Simulation summary

CsCdAsO4 [R-3]; r2SCAN+SOC; r²SCAN energy gap with spin-orbit interaction: 3.01 eV
Nb₄Si₃W [I4/mcm]; DFT-r2SCAN; 450 nm reflectance: 52 %; 550 nm reflectance: 54 %; 633 nm reflectance: 58 %; 650 nm reflectance: 59 %
C15 Al₂Gd; DFT-r2SCAN; calculated band gap E_g: 0.0 eV
InS [P63/mmc]; r2SCAN+rVV10; electron occupation of the 5s subshell per indium atom: 1.1; DOS-weighted average of E − E_VBM over occupied In 5s states: -5.72 eV; electron occupation of the 5p subshell per indium atom: 1.6; electron occupation of the 3p subshell per sulfur atom: 4.6; DOS-weighted average of E − E_VBM over occupied S 3p states: -2.96 eV
Zr6CoSb2 [P-62m]; DFT-r2SCAN; abs(C_Q) for Sb: 7.47 MHz; max. NQR freq. (Sb): 2.24 MHz
Hf4CuAlN2 [P-6m2]; DFT-r2SCAN; optical dielectric constant (real part, 633 nm): 0.39; dielectric loss factor ε″ at 633 nm wavelength: 13
Ti8TaNb6 [R-3]; DFT-r2SCAN; E_f: 0.1 eV/atom
Ir₄V₃W [Cmmm]; DFT-r2SCAN; N(E_F) including spin-orbit coupling: 0.75 per eV per atom; binding energy per atom relative to free atoms (SOC included): 6.37 eV/atom
F₅K₂Pd [P4/mmm]; DFT-r2SCAN; electron DOS mass m_de: 9.5 m₀; effective density of states for electrons at T = 300 K: 7.4e+20 cm^-3; energy difference from the first conduction band to the next with the same spin: 0.00 eV; effective hole mass: 0.49 m₀; m*_DOS,h: 4.4 m₀; valence band effective density of states N_v at 300 K: 2.3e+20 cm^-3
AlGaNi₄Zr₂ [P-3m1]; DFT-r2SCAN; EFG V_zz (Zr): -6.06 ×10²¹ V/m²; Zr-site field-gradient asymmetry parameter: 0.00; abs(C_Q) for Zr: 25.8 MHz; max. NQR freq. (Zr): 7.73 MHz; EFG V_zz (Ga): 10.8 ×10²¹ V/m²; Ga-site field-gradient asymmetry parameter: 0.00
Br₆GaNaPb₂ [R3]; r2SCAN+rVV10; energy offset between the first and second valence bands: 0.74 eV
C₁₅H₂₀O₄S [P-1]; r2SCAN+rVV10; average electron effective mass: 12.00 m₀